According to DFT (r2SCAN), CaIrAl₂ (space group Cmcm, No. 63) has a D_calc of 5.90 g/cm³, a formation energy with respect to competing phases of 22 meV atom⁻¹, a cohesive energy of the solid of 4.86 eV per atom and a N(E_F) of 0.43 per eV per atom. According to r2SCAN+rVV10, HfFe₃Ag₂As₄ (space group Pm, No. 6) has a D_calc of 8.67 g/cm³, a formation energy with respect to competing phases of 73 meV atom⁻¹, a cohesive energy of the solid of 4.25 eV per atom and a N(E_F) of 0.43 per eV per atom. At the DFT (r2SCAN) level, Tc₃Sn (space group Pmmn, No. 59) shows a D_calc of 10.95 g/cm³, a cohesive energy of the solid of 5.37 eV per atom and a N(E_F) of 0.757 per eV per atom. According to DFT (r2SCAN), Ga₂TaO₅ (space group I4/m, No. 87) has a D_calc of 6.82 g/cm³, a formation energy with respect to competing phases of 134 meV atom⁻¹ and a cohesive energy of the solid of 5.80 eV per atom. According to DFT (r2SCAN), Fe₄GeSi (space group P3m1, No. 156) has a D_calc of 7.63 g/cm³, a formation energy with respect to competing phases of 100 meV atom⁻¹, a cohesive energy of the solid of 4.60 eV per atom and a N(E_F) of 0.56 per eV per atom. At the DFT (r2SCAN) level, Fe₂Ga₃ (space group P3̄m1, No. 164) shows a D_calc of 7.24 g/cm³, a cohesive energy of the solid of 3.67 eV per atom and a N(E_F) of 0.304 per eV per atom. According to DFT (r2SCAN), BeSeO4 (space group I-4) has a D_calc of 3.27 g/cm³, a formation energy with respect to competing phases of -63 meV atom⁻¹ and a cohesive energy of the solid of 4.38 eV per atom. At the DFT (r2SCAN) level, LiSr₃OsO₆ (space group R3̄c, No. 167) shows a D_calc of 6.15 g/cm³, a formation energy with respect to competing phases of -75 meV atom⁻¹ and a cohesive energy of the solid of 5.40 eV per atom. According to DFT (r2SCAN), GaSi₅ (space group P3̄m1, No. 164) has a D_calc of 2.89 g/cm³, a formation energy with respect to competing phases of 25 meV atom⁻¹, a cohesive energy of the solid of 4.34 eV per atom and a N(E_F) of 0.05 per eV per atom. At the DFT (r2SCAN) level, SrTiC (space group P63/mmc) shows a D_calc of 4.19 g/cm³, a formation energy with respect to competing phases of 716 meV atom⁻¹, a cohesive energy of the solid of 4.64 eV per atom and a N(E_F) of 0.09 per eV per atom. At the r2SCAN+rVV10 level, LuScCl4 (space group P-3m1) shows a D_calc of 4.33 g/cm³, a formation energy with respect to competing phases of 51 meV atom⁻¹ and a cohesive energy of the solid of 4.59 eV per atom. According to r2SCAN+U, MgFeVO₄ (space group Imma, No. 74) has a D_calc of 4.41 g/cm³ and a formation energy with respect to competing phases of -3 meV atom⁻¹. According to DFT (r2SCAN), Mg₂ZrO₄ (space group P2/c, No. 13) has a D_calc of 4.08 g/cm³, a formation energy with respect to competing phases of 142 meV atom⁻¹ and a cohesive energy of the solid of 6.09 eV per atom. At the DFT (r2SCAN) level, Ga₂RuO₆ (space group P321, No. 150) shows a D_calc of 6.03 g/cm³, a formation energy with respect to competing phases of 81 meV atom⁻¹, a cohesive energy of the solid of 4.70 eV per atom and a N(E_F) of 0.19 per eV per atom. At the DFT (r2SCAN) level, chlorine pentafluoride (space group Pnma, No. 62) shows a D_calc of 2.34 g/cm³, a formation energy with respect to competing phases of 7 meV atom⁻¹ and a cohesive energy of the solid of 1.61 eV per atom. At the r2SCAN+rVV10 level, YMg₃AsP₂ (space group R3m, No. 160) shows a D_calc of 3.38 g/cm³, a formation energy with respect to competing phases of 56 meV atom⁻¹ and a cohesive energy of the solid of 3.90 eV per atom. According to r2SCAN+U, CoGaNbO₆ (space group P2/c, No. 13) has a D_calc of 5.49 g/cm³ and a formation energy with respect to competing phases of 88 meV atom⁻¹. At the r2SCAN+U+rVV10 level, Co₂HfSnO₆ (space group R3, No. 146) shows a D_calc of 7.43 g/cm³ and a formation energy with respect to competing phases of 71 meV atom⁻¹. According to r2SCAN+U+rVV10, Co₂Sb₂O₅ (space group P2₁/c, No. 14) has a D_calc of 6.16 g/cm³ and a formation energy with respect to competing phases of 99 meV atom⁻¹. According to DFT (r2SCAN), CrMn (space group Pm3̄m, No. 221) has a D_calc of 6.30 g/cm³, a cohesive energy of the solid of 3.34 eV per atom and a N(E_F) of 0.665 per eV per atom. At the DFT (r2SCAN) level, CuGaO₃ (space group R3̄, No. 148) shows a D_calc of 6.29 g/cm³, a formation energy with respect to competing phases of 76 meV atom⁻¹ and a cohesive energy of the solid of 4.33 eV per atom. At the r2SCAN+U level, Cu5MnFe4In10O25 (space group Amm2) shows a D_calc of 6.24 g/cm³ and a formation energy with respect to competing phases of 11 meV atom⁻¹. According to r2SCAN+rVV10, ScNiAg₃Bi₃ (space group P3m1, No. 156) (no spin) has a D_calc of 9.70 g/cm³, a cohesive energy of the solid of 3.39 eV per atom and a N(E_F) of 0.453 per eV per atom. At the DFT (r2SCAN) level, Sr₂CoSe₄ (space group P2₁/c, No. 14) shows a D_calc of 5.05 g/cm³, a formation energy with respect to competing phases of 60 meV atom⁻¹, a cohesive energy of the solid of 4.07 eV per atom and a N(E_F) of 0.21 per eV per atom. At the r2SCAN+rVV10 level, Ag₂Zn₂S₃ (space group F222, No. 22) shows a D_calc of 5.19 g/cm³ and a cohesive energy of the solid of 3.20 eV per atom. At the DFT (r2SCAN) level, HfV₆Rh (space group P4/mmm, No. 123) shows a D_calc of 8.34 g/cm³, a formation energy with respect to competing phases of 173 meV atom⁻¹, a cohesive energy of the solid of 5.05 eV per atom and a N(E_F) of 0.97 per eV per atom. According to DFT (r2SCAN), CaGe2Bi2 (space group P-1) has a D_calc of 7.12 g/cm³, a formation energy with respect to competing phases of 52 meV atom⁻¹, a cohesive energy of the solid of 3.21 eV per atom and a N(E_F) of 0.18 per eV per atom. According to r2SCAN+rVV10, SrGaS₃ (space group Pbca, No. 61) has a D_calc of 3.65 g/cm³, a formation energy with respect to competing phases of 19 meV atom⁻¹ and a cohesive energy of the solid of 4.29 eV per atom. At the r2SCAN+rVV10 level, Pd₂AuGaO₅ (space group P2₁/m, No. 11) shows a D_calc of 8.27 g/cm³, a formation energy with respect to competing phases of 68 meV atom⁻¹ and a cohesive energy of the solid of 4.20 eV per atom. At the DFT (r2SCAN) level, Ba₂V₂Se₅ (space group I4/mmm, No. 139) shows a D_calc of 4.18 g/cm³, a formation energy with respect to competing phases of 340 meV atom⁻¹, a cohesive energy of the solid of 4.17 eV per atom and a N(E_F) of 0.48 per eV per atom. According to r2SCAN+U, CuO (space group P42/m) has a D_calc of 6.58 g/cm³ and a formation energy with respect to competing phases of 48 meV atom⁻¹. Measurements on CuO (C2/c) find a density of 6.48 g/cm³. At the r2SCAN+rVV10 level, LaCuSb₂O₅ (space group Pc, No. 7) shows a D_calc of 6.36 g/cm³ and a cohesive energy of the solid of 5.01 eV per atom.